{"compound": "dissociative electron ionisation of an isolated ReO3H molecule into ReO2H⁺, atomic oxygen and 2 outgoing electrons", "method": "CCSD(T)//ωB97X-D3(BJ)", "remark": "not checked against measurements; some of this molecule's thresholds have a large triples correction", "thermodynamic energy threshold E_thr at 0 K [eV]": 16.02}
{"compound": "gallium interstitial in amorphous AlN", "system": "cell average, taking the minimum-energy configuration from each cell", "method": "DD-PBE0 on r2SCAN geometries", "remark": "not checked against measurements; a learned potential made the glass", "(3+/+) CTL above the VBM [eV]": 1.74}
{"compound": "yuanjiangite (AuSn)", "system": "single-crystalline, (11-20) top surface, I ∥ [0001], specularity parameter p = 0 at all surfaces", "method": "r2SCAN + a Boltzmann size-effect model", "remark": "not checked against measurements; its bulk resistivity comes from a calculation that missed its lab check", "resistivity at 295 K for a film thickness of 5 nm [μΩ-cm]": 29.4, "resistivity at 295 K for a film thickness of 10 nm [μΩ-cm]": 21.5, "resistivity at 295 K for a film thickness of 20 nm [μΩ-cm]": 17.3}
{"compound": "Al(111) with 0.9×10¹⁴ Cl/cm² on its terrace", "system": "etch step *AlCl2 + *Cl → AlCl3(g) (the Al is an adatom, and takes Cl from the terrace), periodic surface cell, 1.10 nm² in area", "method": "r2SCAN+rVV10", "aluminum-chlorine distance in the transition-state geometry, for the bond that forms [Å]": 3.11, "interatomic Al-Cl distance in the activated complex (bond cleaved by the reaction) [Å]": 2.24, "lower bound on ν‡, the imaginary frequency at the saddle point [cm^-1]": 113}
{"compound": "amorphous HfO2 with 6.7 OH per 100 Å² of surface", "system": "reaction [C2H3O2]* + Hf(OtBu)4 → OtBu* + [C2H3O2]Hf(OtBu)3* (Hf(OtBu)4 = tetrakis(tert-butoxo)hafnium) at a full inhibitor layer of acetic acid (bound by AcOH + OH* → C2H3O2* + H2O; 6.7 per nm²), less one molecule per cell,, 1.19 nm² of surface per supercell", "method": "ωB97M-V//r2SCAN+rVV10", "remark": "not checked against measurements; from a constrained structure, not a true saddle; one patch of a glass that a learned potential made; other bonds change too", "apparent barrier (transition state vs. separated reactants) [eV]": 0.24}
{"compound": "bare Ru(0001)", "system": "reaction Ru(C6H6)(chd) → Ru(chd)* + C6H6* (Ru(C6H6)(chd) = (benzene)(1,3-cyclohexadiene)ruthenium) at a full inhibitor layer of (dimethylamino)trimethylsilane (bound by SiMe3(NMe2) → SiC5H14N* + ½ H2; 1.9 per nm²), 1.57 nm² cell, gas at 10 Pa", "method": "transition-state theory on rev-vdW-DF2//r2SCAN+rVV10", "remark": "not checked against measurements; from a constrained structure, not a true saddle; the inhibitors move aside, over an unknown barrier; the top may be a constrained point on the way into the layer; with estimated vibrations", "log10(k/s⁻¹) from the adsorbed state at 250 °C": 7.0}
{"compound": "gaseous P(SiH3)2", "system": "name: bis(silyl)phosphorus", "method": "binary-encounter-Bethe (BEB) theory on Hartree-Fock orbitals with an ωB97M-V threshold", "remark": "not checked against measurements", "peak total electron-impact ionisation cross-section [Å²]": 12.7, "electron kinetic energy at the ionisation cross-section peak (E_peak) [eV]": 58}
{"compound": "N on O's site in amorphous Ga-Zn oxide (Ga:Zn = 1:5)", "system": "at an O site originally bonded to Zn at 1.89 Å, Zn at 1.94 Å, Zn at 1.96 Å, Zn at 2.19 Å", "method": "HISS", "remark": "a learned potential made the glass; not checked against measurements, and a related check on crystals missed; a single hole may be bound too weakly; one site in one model", "(+/0) CTL below the CBM [eV]": 1.30, "(0/−) CTL below the CBM [eV]": 1.31, "(+/0) CTL above the VBM [eV]": 2.20, "(0/−) CTL above the VBM [eV]": 2.19}
{"compound": "wurtzite Al0.75Sc0.25N carrying Mg on the cation sublattice at 2.08% site occupancy and O on the anion sublattice at 2.08% site occupancy", "system": "zero stress, single Al35Sc12MgN47O SQS, homogeneous polarization switching via the nonpolar h-BN-like phase", "method": "LDA", "spontaneous polarization P_s (half the switched charge along c) [μC/cm²]": 115.9}
{"compound": "gas-phase reaction Fe(iPr-amd)2 + NH3 → Fe(NH2)(iPr-amd) + HiPr-amd", "system": "iPr-amd: N,N'-diisopropylacetamidinato", "method": "ωB97M(2)//PBE0-D3(BJ)", "remark": "not checked against measurements", "ΔH(298 K) of reaction [kJ mol⁻¹]": 93.1}
{"compound": "the reaction SiCl3CH3* → CH3* + SiCl3* on Si-terminated hexagonal MoSi2(10-11)", "method": "RPBE//rev-vdW-DF2", "remark": "not checked against measurements", "reaction energy E_rxn, non-interacting separate adsorbates [eV]": 0.09}
{"compound": "hydroxylated β-Ga2O3(010) at a terminal OH coverage of 5.8 nm⁻² and a bridging OH coverage of 5.8 nm⁻²", "system": "surface Ga atom (bonded to 5 O, and to O of the adsorbate; 1.8 Å below the adsorbate-free surface's top heavy atom) beside the adsorbed product of the step O-H* + MoO2Cl2 → O-MoO2Cl* + HCl, θ = 0.73 nm⁻²", "method": "r2SCAN+rVV10", "remark": "the product may have lower forms", "shortest Ga–O bond [Å]": 1.90, "longest Ga–O bond [Å]": 2.08, "Ga–O bond length to the adsorbate [Å]": 2.22}